| Compound | Space group | Functional | ΔE_mix vs. Pca21 HfO2 and Pca21 ZrO2 [meV/atom] |
|---|---|---|---|
| ordered Hf0.5Zr0.5O2 | Pc | SevenNet-l3i5 (machine-learned potential) | 1.548 |